{"compound": "HfNi2Si2", "space_group": "I4/mmm, No. 139", "system": "-1.6% biaxial strain in the (001) plane", "method": "rSCAN", "N(E) within ~0.4 eV of EF [states/eV per atom]": 0.525}
{"compound": "MgCuAl2", "space_group": "Cmcm", "system": "neutral Cu vacancy, 32-atom cell", "method": "PBEsol", "N(E) within ~0.4 eV of EF [states/eV per atom]": 0.286}
{"compound": "FeB-type TiSi", "space_group": "Pnma, No. 62", "system": "point defect Mg_Ti, with 12.5% magnesium", "method": "PBE", "N(E) within ~0.4 eV of EF [states/eV per atom]": 0.458}
{"compound": "SnMoSe2S2", "space_group": "Pm", "method": "revPBE", "N(E) within ~0.4 eV of EF [states/eV per atom]": 0.308}
{"compound": "Zr2CN", "space_group": "R-3m", "system": "P substituting for N, 1 in 7", "method": "PBEsol", "N(E) within ~0.4 eV of EF [states/eV per atom]": 0.261}
{"compound": "RuNiAl2", "space_group": "P4/mmm, No. 123", "method": "SCAN", "N(E) within ~0.4 eV of EF [states/eV per atom]": 0.346}
{"compound": "ZrVC2", "space_group": "P4/mmm, No. 123", "system": "point defect N_C (next to 4 V and 2 Zr), substituted fraction x = 1/16", "method": "LDA", "N(E) within ~0.4 eV of EF [states/eV per atom]": 0.398}
{"compound": "TaSi3C4", "space_group": "P3m1", "system": "neutral C vacancy (site 1 of 4), 32-atom cell", "method": "PBE", "N(E) within ~0.4 eV of EF [states/eV per atom]": 0.208}